First-principles data

Formula  Space group  Case  Method  Remark  Result
Ga2Ru  Fddd  substitutional C impurity at the Ga site (CGa)  HSE06  further charges may be stable  (+/-) transition level above the valence band 0.12 eV; (+/-) transition level below the conduction band 0.46 eV
Al14Mg3O24  Cm  Al self-interstitial (Al_{i})  r2SCAN with HSE06 band edges  further charges may be stable  (3+/+) transition level above the valence band 5.55 eV; (3+/+) transition level below the conduction band 0.88 eV
Ti2RhIrAs2  Pm  N on As's site, site 1b at 0.12 0.5 0.88  DD-RSH-CAM  -  (0/-) acceptor level above the valence band 0.37 eV
corundum (aluminum(III) oxide)  -  defect pair of a substitutional Cl impurity at the O site and a substitutional La impurity at the Al site (ClO–LaAl)  HSE06  -  (2+/+) double donor level above the valence band 0.58 eV; (2+/+) double donor level below the conduction band 7.53 eV